Within r²SCAN, an O atom (bonded to 1 In and 3 Zn; 3.14 Å from the defect) at an O vacancy holding one H (charge +1; as H on metal; the missing O was bonded to 2 In and 2 Zn; nearest metals Zn at 1.7 Å, In at 2.3 Å, Zn at 2.4 Å, In at 2.8 Å and Zn at 4.3 Å) in underdense amorphous InGaZnO<sub>4</sub> of density 5.24 g/cm³ (remark: such values missed their lab check; a learned potential made the glass; includes a lasting rearrangement of the glass) is found to have a quadrupole coupling C_Q of ¹⁷O of 3.11 MHz and a field-gradient asymmetry η of 0.88.